Computed values

DFT (PBEsol) gives a (1 1 0) slab of HMgN in Ama2 (film 8.8 angstroms in thickness) an electron affinity of 2.49 eV.
DFT (PBEsol) gives Fe2CoNi3 in P-3m1 a volume of 10.6 Å³/atom.
revM06 predicts that Cl substituting for F (5-fold site) in K2ZrF6 in C2/c (1 in 24) has a calculated widest gap near the Fermi level of 8.514 eV and a calculated gap between filled and empty levels of 8.514 eV.
WC predicts that Pd substituting for Rh (site 2 of 3) in La2Rh4GaAs3 in C222 (1 in 12) has a density of states within about 0.4 eV of the Fermi level of 0.655 states/eV per atom.